Compound & System & Functional & Remark & Result \\
\hline
Mo(110), with half a layer of O in threefold hollows (2×1) & Cl atom (bonded to Hf; one of 2 alike) of intact adsorbed HfCl4, coverage 0.89 per nm² & RPBE ΔSCF on r²SCAN+rVV10 geometries & not checked against measurements; at best metastable, as a reacted form is lower & ΔBE(Cl 2p3/2) vs. Cl bonded to Hf in HfCl$_{4}$(g) (adsorbate-free surface work function Φ added) -2.47 eV \\
bare NiSi (010) substrate (Pnma axes, b < a, c) & Cl atom (bonded to Ta, and to Si of the surface) of intact adsorbed TaCl5, adsorbed at a surface density of 0.89 × 10¹⁴ per cm² & r²SCAN ΔSCF on r²SCAN+rVV10 geometries & not checked against measurements; the thin slab distorts; the surface is metastable, as it has a lower form; at best metastable, as a reacted form is lower & Cl 2p3/2 CLS w.r.t. Ta-bound Cl in TaCl$_{5}$(g) (heavy-neighbour distance 2.32 Å, adsorbate-free surface WF added) -1.41 eV; initial-state part of the Cl 2p3/2 shift (relative to Cl bonded to Ta in gaseous TaCl5, 2.32 Å from its heavy neighbour, after adding the adsorbate-free surface's work function) 0.75 eV; final-state (screening) part of the Cl 2p3/2 shift (relative to Cl bonded to Ta in gaseous TaCl5, 2.32 Å from its heavy neighbour, after adding the adsorbate-free surface's work function) -2.16 eV \\
low-cristobalite SiO$_{2}$(101) with surface fluorine at an areal density of 4.9 nm⁻² & Cl atom (bonded to Hf; one of 4 alike) of intact adsorbed HfCl4, adsorbed at a surface density of 0.61 × 10¹⁴ per cm² & r²SCAN ΔSCF on r²SCAN+rVV10 geometries & not checked against measurements & ΔE$_{B}$(Cl 2p3/2) relative to Hf-bonded Cl in HfCl$_{4}$ gas -0.81 eV; initial-state component of the Cl 2p3/2 binding energy shift with respect to Cl bound to Hf in gaseous HfCl$_{4}$ -0.28 eV; final-state relaxation contribution to the Cl 2p3/2 chemical shift from chlorine bonded to hafnium in the free HfCl$_{4}$ molecule -0.53 eV \\
Ge(100)-2×1 surface saturated with H–Ge–Ge–OH dimers, all oriented the same way within a row & Cl atom (in ClMoO2; bonded to Mo) of the adsorbed product of the step O-H* + MoO2Cl2 → O-MoO2Cl* + HCl, adsorbed at a surface density of 0.78 × 10¹⁴ per cm² & HSE06 ΔSCF on r²SCAN+rVV10 geometries & not checked against measurements; the product may have lower forms; less sure, as electrons probably drifted into a level that the hole pulls down & ΔE$_{B}$(Cl 2p3/2) relative to Mo-bonded Cl in MoO$_{2}$Cl$_{2}$ gas -2.71 eV \\
bare Co(0001) & Cl atom (in Cl2Si; bonded to Si) of reacted SiHCl3 (split into Cl2Si (on Co), H (on Co) and Cl (on Co)), coverage 1.19 per nm² & PBEsol ΔSCF on r²SCAN+rVV10 geometries & not checked against measurements; other products may be lower & ΔBE(Cl 2p3/2) vs. Cl bonded to Si in SiHCl$_{3}$(g) (adsorbate-free surface work function Φ added) -2.58 eV \\
Ru(0001)-(2×2) with 0.25 ML of O in hcp sites & Cl atom (bonded to 3 Ru of the surface) of reacted TiCl4 (split into Cl3Ti (on O and Ru) and Cl (on Ru)), adsorbed at a surface density of 0.99 × 10¹⁴ per cm² & PBEsol ΔSCF on r²SCAN+rVV10 geometries & not checked against measurements; other products may be lower & ΔBE(Cl 2p3/2) vs. Cl bonded to Ti in TiCl$_{4}$(g) (adsorbate-free surface work function Φ added) -1.84 eV \\
hydrogen-passivated Si$_{0.5}$Ge$_{0.5}$(100)-2×1 surface (one H on each dimer atom) & Cl atom (in ClOS; bonded to S) of reacted SOCl2 (split into ClOS (on Si) and Cl (on Ge)), adsorbed at a surface density of 0.82 × 10¹⁴ per cm² & r²SCAN ΔSCF on r²SCAN+rVV10 geometries & not checked against measurements; one random arrangement of the alloy; other products may be lower; less sure, as electrons probably drifted into a level that the hole pulls down & ΔE$_{B}$(Cl 2p3/2) relative to S-bonded Cl in SOCl$_{2}$ gas -2.14 eV; final-state relaxation contribution to the Cl 2p3/2 chemical shift from chlorine bonded to sulfur in the free SOCl$_{2}$ molecule -1.57 eV \\
hydroxylated monoclinic ZrO$_{2}$(-111) surface (4.5 bridging OH/nm²) & Cl atom (in Cl3Si; bonded to Si) of the adsorbed product of the step O-H* + SiCl4 → O-SiCl3* + HCl, adsorbed at a surface density of 0.75 × 10¹⁴ per cm² & HSE06 ΔSCF on r²SCAN+rVV10 geometries & not checked against measurements; the product may have lower forms & ΔE$_{B}$(Cl 2p3/2) relative to Si-bonded Cl in SiCl$_{4}$ gas -1.66 eV \\